Calculations on one In atom adsorbed on θ-TaN(0001) with NH occupying every site of the next N layer (adsorbed without reacting with the surface) with r2SCAN+rVV10 (remark: this method missed its lab check; the program warned about an electronic state; the slab's magnetism may be an artefact; an idealized termination) yield an adatom binding energy E_b, free-atom reference (positive = bound) of 2.14 eV.
Calculations on O-site N in amorphous Ga-Zn mixed oxide ([Ga]:[Zn] = 1:2) (averaged across sites) with hybrid DFT (HSE06) (remark: a learned potential made the glass; not checked against measurements, and a related check on crystals missed) yield a transition level ε(1+/1-) measured from the VBM of 1.51 eV.
Calculations on an unsupported 6-cation-layer (001) slab cleaved from ferroelectric o-ZrO2 (Pca21) (polarization along the c axis, 1×2 cell, 2 added OH⁻ ions on the positive face and 2 added H⁺ ions on the negative face, 1 La_Zr with 1 F_O in the 53 Å² cell, dopants in the middle layers) with one-shot HSE06 on r2SCAN+rVV10 orbitals and geometries (remark: not checked against measurements; includes a rearrangement of a face) yield a ΔE_sol for host + hexagonal La2O3 + HF → La-doped host + monoclinic ZrO2 + H2O of -0.937 eV per La.
With HSE06 ΔSCF on r2SCAN geometries, we obtain for an O atom (neighbours Zn at 1.96 Å (which has 4 O), In at 2.11 Å (5 O), In at 2.23 Å (6 O), In at 2.46 Å (5 O); 2.14 Å from the defect) at an O vacancy (charge +2; the missing O was bonded to 2 In and 1 Ga; nearest metals In at 1.7 Å, Ga at 2.1 Å, In at 2.5 Å, Ga at 2.8 Å and Zn at 3.0 Å) in amorphous phase of In-Ga-Zn-O with 2:3:1 cation stoichiometry (remark: not checked against measurements; a learned potential made the glass; includes a lasting rearrangement of the glass; without the cell's charged background, about 0.2 eV higher per unit of positive charge) an O 1s core-level binding energy shift relative to the O average in the defect-free film of 0.64 eV.
With r2SCAN on r2SCAN+rVV10 geometries, we obtain for a C atom (in C2H3O2; bonded to 2 O and C) of reacted acetic acid (split into C2H3O2 (on Al) and H (on O)) on Al2O3 (amorphous, bare surface) (adsorbed at an areal density of 0.90/nm²) (remark: one small patch, and a learned potential made the glass; other products may be lower) a ground-state partial charge on C from Bader analysis of 1.61 e.
Calculations on the reaction RuH2(PF3)4(g) + AlH3(N(CH3)3)(g) → RuAl(s) + N(CH3)3(g) + 4 PF3(g) + 5/2 H2(g) with ωB97M(2) with measured sublimation enthalpies and rev-vdW-DF2's formation energy of the solid (remark: the same calculation in ωB97M-V missed its lab check) yield a Δ_rH(298 K) of 1.49 eV.
Calculations on the recoil ejection of F from the surface of TiN(100) with 3 F substituted for each N at 5.6 per nm², from the bare surface (F atom 2.81 Å below the topmost atom, with 3 F-Ti bonds to the surface, recoil along the outward surface normal, 0.71 nm² cell, 0 K) with PBEsol on r2SCAN geometries (remark: not checked against measurements) yield a neutral F removal energy at frozen geometry of 6.76 eV.
With HSE06 on r2SCAN geometries, we obtain for an In atom (neighbours O at 2.07, 2.13, 2.16, 2.21, 2.33 and 2.34 Å; nearest metal In at 3.03 Å; 5.02 Å from the defect) at an O vacancy holding one H (charge 0; as H on metal; the missing O was bonded to 1 In, 1 Ga and 2 Zn; nearest metals Ga at 1.8 Å, Zn at 1.9 Å, Zn at 2.2 Å, In at 2.4 Å and Zn at 3.4 Å) in InGaZnO4 quenched into the amorphous state at 270 K ps⁻¹ (remark: not checked against measurements; a learned potential made the glass; it may ionize in a larger cell; this method's Ga and In couplings were 30 to 70% too small in two measured radicals; the isotropic part lacks core polarization; this form is never the stable one in HSE06) an isotropic hyperfine constant A_iso of ¹¹⁵In of 70.0 MHz, a ¹¹⁵In hyperfine coupling tensor principal component (smallest in magnitude) of 69.1 MHz, a principal hyperfine parameter A_ii of ¹¹⁵In (second largest in magnitude) of 69.3 MHz and a largest-magnitude eigenvalue of the In-115 hyperfine matrix of 71.6 MHz.
Calculations on gaseous TaCl3(NiPr2) (name: trichloro(diisopropylamido)tantalum) with ωB97M-V//ωB97X-D3(BJ) (remark: not checked against measurements) yield an adiabatic ionisation energy of 6.28 eV.
With r2SCAN-D4//ωB97X-D3(BJ), we obtain for the gas-phase abstraction reaction of Pt(CH3)2(CO)2 with CH3 to give Pt(CH2)(CH3)(CO)2 and CH4 (remark: the same calculation in ωB97M-V missed its lab check on activation energies) a ΔH‡ (298 K, doublet path, vs. separated reactants) of 28.5 kJ mol⁻¹.
With DFT (LDA), we obtain for a SnS2-supported SnSSe layer (S-Sn-Se upward) in AbC CaB registry (stacking listed bottom to top, anions in uppercase, layers strained to a common in-plane lattice constant) (remark: not checked against measurements) a stacking energy relative to AbC AbC of 87.71 meV per unit cell, a perpendicular distance between facing atomic planes of neighbouring layers of 3.615 angstrom and an electrostatic potential jump from the vacuum below to the vacuum above of 285.8 mV.
With LAK on r2SCAN geometries, we obtain for a Zn atom (neighbours O at 1.93, 1.94 and 2.02 Å; H at 1.69 Å; nearest metal Zn at 2.70 Å; 1.69 Å from the defect) at an O vacancy holding one H (charge +1; as H on metal; the missing O was bonded to 1 In and 3 Zn; nearest metals Zn at 2.0 Å, Zn at 2.2 Å, In at 2.6 Å, Zn at 2.7 Å and Zn at 3.2 Å) in a-InZnO (In:Zn = 1:5) (remark: such values missed their lab check; a learned potential made the glass) a ⁶⁷Zn quadrupolar coupling constant C_Q of 12.6 MHz and an asymmetry parameter of the nuclear quadrupole interaction of 0.52.